First-principles data

C4Nb2SiZr in P3m1
functional: HSE12s
theoretical band gap: 0.0 eV

aluminum orthotantalate in Cmcm
functional: DD-RSH-CAM
theoretical band gap: 7.1 eV